Calculated properties

crystal, system, functional, remark, absolute IR intensity A per cell (E-field perpendicular to the surface) [km/mol]
alpha-cristobalite SiO₂ (101) surface carrying 4.9 × 10¹⁴ single silanols/cm², "band of the O-H stretch of weakly hydrogen-bonded OH bonded to Si (one mode per cell) at the reacting site after the step Zn-O-H* + Hf(NMe2)4 → Zn-O-Hf(NMe2)3* + HNMe2 (earlier: ZnMe2 binds at O-H and loses Me as CH4, then H2O replaces the grafted group's Me with OH, releasing CH4), 1.6 nm² cell", PBEsol, not checked against measurements; the product may have lower forms, 19